Simulation summary

| formula | case | functional | remark | result |
|---|---|---|---|---|
| cluster of 4 cobalt atoms on a silanized, (101)-oriented α-cristobalite SiO2 substrate with 2.4 trimethylsilyloxy and 2.4 OH groups per square nanometre | lowest-energy structure found, unreacted with the surface | PBEsol | the same calculation in r2SCAN+rVV10 missed its lab check; may include a change of the surface itself; an atom lies within the surface; rests on an intact structure that is metastable against reacting with the surface | Eb/n relative to isolated adatoms (positive = attractive) 2.45 eV; E_(N−1) + E1 − EN (adsorbed clusters and isolated adatom) 3.39 eV; ΔE per atom relative to bulk metal 2.67 eV; average energy per atom needed to remove all atoms of the cluster from the surface to vacuum as free atoms 3.15 eV; E_frag (2 + 2 atoms, fragments adsorbed) 3.89 eV |
| 2-atom Pd cluster on the bare TaC(100) surface | lowest-energy structure found, unreacted with the surface | r²SCAN+rVV10 | this method missed its lab check | Eb/n relative to isolated adatoms (positive = attractive) 0.29 eV; E_(N−1) + E1 − EN (adsorbed clusters and isolated adatom) 0.59 eV; average energy per atom needed to remove all atoms of the cluster from the surface to vacuum as free atoms 3.92 eV |
| a 3-atom Au cluster on bare rutile TiO2(110) | lowest form found, unreacted with the surface | PBEsol | the same calculation in r2SCAN+rVV10 missed its lab check; depends on the slab's thickness | Eb/n relative to isolated adatoms (positive = attractive) 1.43 eV; E_(N−1) + E1 − EN (adsorbed clusters and isolated adatom) 1.51 eV; ΔE per atom relative to bulk metal 1.48 eV; average energy per atom needed to remove all atoms of the cluster from the surface to vacuum as free atoms 2.25 eV |
| Mg2 cluster adsorbed on the clean (-111) surface of monoclinic HfO2 | lowest-energy structure found, unreacted with the surface | r²SCAN+rVV10 | this method missed its lab check; rests on an intact structure that is metastable against reacting with the surface | Eb/n relative to isolated adatoms (positive = attractive) 0.07 eV; E_(N−1) + E1 − EN (adsorbed clusters and isolated adatom) 0.15 eV |
| 2-atom Nb cluster on the bare AlN(10-10) surface | lowest-energy structure found, unreacted with the surface | r²SCAN+rVV10 | this method missed its lab check | Eb/n relative to isolated adatoms (positive = attractive) 0.61 eV; E_(N−1) + E1 − EN (adsorbed clusters and isolated adatom) 1.21 eV; ΔE per atom relative to bulk metal 2.42 eV; average energy per atom needed to remove all atoms of the cluster from the surface to vacuum as free atoms 4.34 eV |
| a 6-atom Fe cluster on monolayer WS2 | lowest form found, unreacted with the surface | HSE06+D3(BJ)//r²SCAN+rVV10 | the same calculation in r2SCAN+rVV10 missed its lab check | Eb/n relative to isolated adatoms (positive = attractive) 1.15 eV; average energy per atom needed to remove all atoms of the cluster from the surface to vacuum as free atoms 1.93 eV |
| Sn 2-mer on monolayer hexagonal BN | lowest-energy structure found, unreacted with the surface | rev-vdW-DF2 | the same calculation in r2SCAN+rVV10 missed its lab check | Eb/n relative to isolated adatoms (positive = attractive) 0.99 eV; E_(N−1) + E1 − EN (adsorbed clusters and isolated adatom) 1.97 eV |
| Mo3 cluster adsorbed on the clean (-111) surface of monoclinic ZrO2 | lowest-energy structure found, unreacted with the surface | r²SCAN+rVV10 | this method missed its lab check; a much lower form may have been missed; rests on an intact structure that is metastable against reacting with the surface; the flat form isn't level | Eb/n relative to isolated adatoms (positive = attractive) 1.83 eV; E_(N−1) + E1 − EN (adsorbed clusters and isolated adatom) 2.69 eV |
| 3-atom Ti nanocluster on the clean (10-10) face of wurtzite-type ZnO | lowest-energy structure found, surface reactions included | r²SCAN+rVV10 | this method missed its lab check; may include a change of the surface itself; an atom lies within the surface; it reacts with the surface, and a lower structure may well be missing | Eb/n relative to isolated adatoms (positive = attractive) 0.05 eV; ΔE per atom relative to bulk metal -2.39 eV |
| Zn cluster with 2 atoms on Cu(100) | lowest-energy structure found, unreacted with the surface | r²SCAN+rVV10 | this method missed its lab check | Eb/n relative to isolated adatoms (positive = attractive) 0.08 eV; E_(N−1) + E1 − EN (adsorbed clusters and isolated adatom) 0.17 eV; ΔE per atom relative to bulk metal -0.12 eV; average energy per atom needed to remove all atoms of the cluster from the surface to vacuum as free atoms 1.80 eV |
| 3-atom Zn cluster on CH3-terminated Si(111), with one CH3 per top-layer Si atom | lowest-energy structure found, unreacted with the surface | r²SCAN+rVV10 | this method missed its lab check; may include a change of the surface itself | Eb/n relative to isolated adatoms (positive = attractive) 0.18 eV; E_(N−1) + E1 − EN (adsorbed clusters and isolated adatom) 0.44 eV; ΔE per atom relative to bulk metal 1.39 eV; average energy per atom needed to remove all atoms of the cluster from the surface to vacuum as free atoms 0.29 eV |
| a 5-atom Pd cluster on bare RuAl(110) | lowest form found, unreacted with the surface | RPBE | the same calculation in r2SCAN+rVV10 missed its lab check | Eb/n relative to isolated adatoms (positive = attractive) 0.08 eV; E_(N−1) + E1 − EN (adsorbed clusters and isolated adatom) 0.20 eV; average energy per atom needed to remove all atoms of the cluster from the surface to vacuum as free atoms 3.34 eV; E_frag (3 + 2 atoms, fragments adsorbed) 0.33 eV |
| a 3-atom Bi cluster on β-Si3N4(10-10) with 4.5 NH2 and 4.5 NH per nm² | lowest form found, unreacted with the surface | r²SCAN+rVV10 | this method missed its lab check | Eb/n relative to isolated adatoms (positive = attractive) 1.52 eV; average energy per atom needed to remove all atoms of the cluster from the surface to vacuum as free atoms 1.84 eV |
| 3-atom W cluster on the bare GaAs(110) surface | lowest-energy structure found, surface reactions included | PBEsol | the same calculation in r2SCAN+rVV10 missed its lab check; may include a change of the surface itself; an atom lies within the surface; it reacts with the surface, and a lower structure may well be missing | Eb/n relative to isolated adatoms (positive = attractive) 0.72 eV |
| 4-atom tungsten cluster supported on hydroxylated α-Al2O3(0001) bearing 15.3 bridging OH per square nanometre | lowest-energy structure found, unreacted with the surface | PBEsol | the same calculation in r2SCAN+rVV10 missed its lab check; may include a change of the surface itself; the intact adatom is only metastable; rests on an intact structure that is metastable against reacting with the surface | Eb/n relative to isolated adatoms (positive = attractive) 3.86 eV; E_(N−1) + E1 − EN (adsorbed clusters and isolated adatom) 5.49 eV |
| 5-atom Al cluster on the bare TiC(100) surface | lowest-energy structure found, unreacted with the surface | RPBE | the same calculation in r2SCAN+rVV10 missed its lab check; a larger cell may hold a lower, longer shape | Eb/n relative to isolated adatoms (positive = attractive) 0.76 eV; E_(N−1) + E1 − EN (adsorbed clusters and isolated adatom) 0.68 eV; ΔE per atom relative to bulk metal 0.14 eV; average energy per atom needed to remove all atoms of the cluster from the surface to vacuum as free atoms 3.02 eV; E_frag (3 + 2 atoms, fragments adsorbed) 2.20 eV |